With DFT (r2SCAN), we obtain for SbCN3 in R-3c a density of 6.04 g/cm³, an energy above competing phases of 319 meV/atom and a cohesive energy of 4.60 eV/atom.
Calculations on RbAuSb in Cmcm with DFT (r2SCAN) yield a density of 6.23 g/cm³ and a cohesive energy of 2.75 eV/atom.
Calculations on BaMgTe2 in I4/mcm with r2SCAN+rVV10 yield a density of 5.25 g/cm³ and a cohesive energy of 3.79 eV/atom.
Calculations on NaFeN in P4/nmm, #129 with DFT (r2SCAN) yield a density of 4.31 g/cm³, a cohesive energy of 3.50 eV/atom and a states at Fermi level of 0.09 per eV per atom.
Calculations on LuFe3Co2 in P6/mmm, #191 with DFT (r2SCAN) yield a density of 9.04 g/cm³, an energy above competing phases of 80 meV/atom, a cohesive energy of 4.74 eV/atom and a states at Fermi level of 0.53 per eV per atom.
With DFT (r2SCAN), we obtain for K2WTcO6 in R-3m, #166 a density of 6.23 g/cm³, an energy above competing phases of 13 meV/atom and a cohesive energy of 5.44 eV/atom.
With DFT (r2SCAN), we obtain for YWC2 in Pnma, #62 a density of 9.46 g/cm³, an energy above competing phases of 6 meV/atom, a cohesive energy of 7.21 eV/atom and a states at Fermi level of 0.28 per eV per atom.
Calculations on Sr2Fe2O5 in Ima2, #46 with r2SCAN+rVV10 yield a density of 5.07 g/cm³, an energy above competing phases of -17 meV/atom and a cohesive energy of 5.55 eV/atom.
With r2SCAN+rVV10, we obtain for NdBr2F in P6_3/mmc, #194 a density of 5.25 g/cm³ and an energy above competing phases of -16 meV/atom.
With DFT (PBE), we obtain for K3LiGeO4 in C2 a density of 2.76 g/cm³, an energy above competing phases of -5 meV/atom and a cohesive energy of 4.01 eV/atom.
Calculations on RbBiFe2O5 in P2/c, #13 with r2SCAN+U yield a density of 5.86 g/cm³ and an energy above competing phases of -13 meV/atom.
Experiment gives Nb4CoP (P4/mcc) a density of 8.2 g/cm³ (Nb4CoSi type, X-ray density, X-ray diffraction). Calculations on Nb4CoP in P4/mcc, #124 with DFT (r2SCAN) yield a density of 8.18 g/cm³, an energy above competing phases of 74 meV/atom, a cohesive energy of 6.09 eV/atom and a states at Fermi level of 0.76 per eV per atom.